First-principles data

- IGZO (space group #10), V_{O}-V_{O} complex, Ga and Zn ordered in rows, charge +1, spin 1/2, on the O site with 3 In and 1 Zn at a mean 2.12 Å and the O site with 3 In and 1 Zn at a mean 2.12 Å, about C2h symmetry, nucleus: In with 5 O at 2.12 to 2.20 Å, with the most spin, mean of 2 alike: r²SCAN on HSE06 geometries (remark: this charge is never the stable one) e²Qq/h of ¹¹⁵In 146 MHz, atomic spin population (Voronoi partitioning) 0.131 electrons
- bixbyite indium sesquioxide (space group #206), Sn_{In}-N_{O} complex, charge +1, spin 1/2, on the In site with 6 O at a mean 2.18 Å, about C1 symmetry, nucleus: In with 5 O at 2.09 to 2.24 Å and 1 N at 2.51 Å, 2.51 Å from the atom with the most spin: HSE06 hybrid DFT e²Qq/h of ¹¹⁵In -156 MHz, EFG asymmetry parameter η 0.38, atomic spin population (Voronoi partitioning) 0.013 electrons, integrated s spin density inside the atomic PAW sphere -0.007 electrons, PAW-sphere p spin population of the atom 0.001 electrons, d-orbital spin population in the atom's PAW sphere 0.013 electrons
- monoclinic HfO2 (space group P21/c), In on Hf's site next to N on O's site, charge +3, spin 1/2, on the O site with 3 Hf at a mean 2.08 Å, about C1 symmetry, nucleus: In with 6 O at 2.07 to 2.26 Å, part of the defect, 2.93 Å from the atom with the most spin: r²SCAN on HSE06 geometries e²Qq/h of ¹¹⁵In 135 MHz, atomic spin population (Voronoi partitioning) -0.001 electrons
- wurtzite gallium(III) nitride, V_{Ga}-In_{Ga} complex, charge -2, spin 1/2, about Cs symmetry, nucleus: In with 4 N at 2.07 to 2.17 Å, part of the defect, 2.07 Å from the atom with the most spin: r²SCAN on HSE06 geometries e²Qq/h of ¹¹⁵In 199 MHz, atomic spin population (Voronoi partitioning) -0.005 electrons
- rutile stannic oxide (space group #136), Sb_{Sn}-In_{Sn} complex, charge +1, spin 1/2, about Cs symmetry, nucleus: In with 6 O at 2.10 to 2.28 Å, part of the defect, 2.28 Å from the atom with the most spin: PBEsol on HSE06 geometries e²Qq/h of ¹¹⁵In 181 MHz, atomic spin population (Voronoi partitioning) -0.004 electrons